Computed values

NiPt2Bi3 (space group P63/mmc) | r2SCAN | net magnetic moment μ 0.0 μ_B/atom